* SiH2(NMe2)2 adsorbed on Si0.5Ge0.5(100)-(2×1), with one H on each dimer atom, coverage 0.82 per nm², intact: HSE06-D3//r2SCAN+rVV10 (remark: not checked against measurements; one random arrangement of the alloy) adsorption energy (negative if bound) -0.67 eV
* F₂ on F- and NH-terminated β-Si₃N₄(0001) (6.0 and 6.0 per nm², respectively), coverage 0.67 per nm², intact: RPBE-D3//r2SCAN+rVV10 (remark: not checked against measurements; at best metastable, as a reacted form is lower in r2SCAN+rVV10) adsorption energy (negative if bound) -0.10 eV
* H₂S on 1 ML H-capped Si(110) (one H atop each top Si), coverage 0.80 per nm², intact: RPBE-D3//r2SCAN+rVV10 (remark: not checked against measurements) adsorption energy (negative if bound) -0.16 eV
* MoF4 adsorbed on Si-terminated hexagonal MoSi2(10-11): r2SCAN+rVV10//rev-vdW-DF2 (remark: the same calculation in rev-vdW-DF2 missed its lab check; the surface itself rearranges) adsorption energy E_ads (negative = bound) -2.82 eV, formation energy relative to Mo(s), HF(g) and H₂(g) -2.83 eV
* iPrOH adsorbed on α-quartz SiO2(0001) with 9.7 geminal silanols per nm², coverage 0.70 per nm², intact: HSE06-D3//r2SCAN+rVV10 (remark: the same calculation in r2SCAN+rVV10 missed its lab check) adsorption energy (negative if bound) -0.74 eV
* SiH₄/a-Al₂O₃ (7.2 F nm⁻²), coverage 0.90 per nm², intact: rev-vdW-DF2//r2SCAN+rVV10 (remark: not checked against measurements; one small patch, and a learned potential made the glass; the surface is metastable, as it has a lower form) adsorption energy (negative if bound) -0.40 eV
* CH3OH adsorbed on Ru(10-15) precovered with 1.8 PhEt per nm², 1.69 nm² cell, PhEt: ethylbenzene: optB88-vdW//rev-vdW-DF2 (remark: the same calculation in rev-vdW-DF2 missed its lab check on clean surfaces) adsorption energy E_ads (negative = bound) -0.71 eV
* pyridine adsorbed on fluorinated monoclinic HfO2(-111), with 18.3 F per nm², coverage 0.76 per nm², intact: RPBE-D3//r2SCAN+rVV10 (remark: not checked against measurements; the surface is metastable, as it has a lower form; a bond of the surface opens) adsorption energy (negative if bound) -1.06 eV
* CH₄ on Mo(321): rev-vdW-DF2 (remark: this method missed its lab check) adsorption energy E_ads (negative = bound) -0.23 eV
* 1,3-dimethylimidazol-2-ylidene adsorbed on hydroxylated monoclinic ZrO2(-111), with 4.5 bridging OH per nm², coverage 0.75 per nm², intact: rev-vdW-DF2//r2SCAN+rVV10 (remark: not checked against measurements; a bond of the surface opens) adsorption energy (negative if bound) -1.41 eV
* Ni(acac)2 adsorbed on bare NiSi(010), in the setting Pnma, whose b is the shortest axis, coverage 0.44 per nm², intact: rev-vdW-DF2 (remark: not checked against measurements; the thin slab distorts; the surface is metastable, as it has a lower form) adsorption energy (negative if bound) -2.93 eV
* H₂ adsorbed on the Al/Ir-terminated IrAl(110) surface: RPBE//rev-vdW-DF2 (remark: the same calculation in rev-vdW-DF2 missed its lab check) adsorption energy E_ads (negative = bound) 0.01 eV
* NH₃ adsorbed on (101̄1)-oriented ε-TaN terminated by nitrogen atoms: RPBE//rev-vdW-DF2 (remark: the same calculation in rev-vdW-DF2 missed its lab check) adsorption energy E_ads (negative = bound) -1.22 eV
* SiCl3N(C(CH3)(NCH(CH3)2))(CH(CH3)2) adsorbed on Si-terminated NiSi2(111): r2SCAN+rVV10//rev-vdW-DF2 (remark: the same calculation in rev-vdW-DF2 missed its lab check; a lower, chelated state may have been missed) adsorption energy E_ads (negative = bound) -0.40 eV, formation energy with respect to gaseous CH₄, NH₃, SiH₄, HCl and H₂ 4.11 eV
* Al(CH3)2F adsorbed on W(110): RPBE//rev-vdW-DF2 (remark: the same calculation in rev-vdW-DF2 missed its lab check; a bond is so stretched that an adsorbate may be little more than its pieces; some starts fell apart, so it may be short-lived) adsorption energy E_ads (negative = bound) -0.80 eV, formation energy relative to Al(s), CH₄(g), HF(g) and H₂(g) -0.76 eV
* AlMe2Cl adsorbed on Ge(100)-(2×1), with one H on each dimer atom, coverage 0.78 per nm², intact: r2SCAN+rVV10 (remark: not checked against measurements; counts from the monomer, though the vapour can be largely dimers) adsorption energy (negative if bound) -0.68 eV
* Hf(OiPr)4 adsorbed on bare TiN(100), coverage 0.56 per nm², intact: rev-vdW-DF2 (remark: the same calculation in r2SCAN+rVV10 missed its lab check; counts from the monomer, though the vapour can be largely dimers) adsorption energy (negative if bound) -3.39 eV
* TiCl4 adsorbed on bare In0.5Ga0.5As(110), coverage 0.69 per nm², intact: HSE06-D3//r2SCAN+rVV10 (remark: the same calculation in r2SCAN+rVV10 missed its lab check; the alloy is an ordered stand-in) adsorption energy (negative if bound) -1.37 eV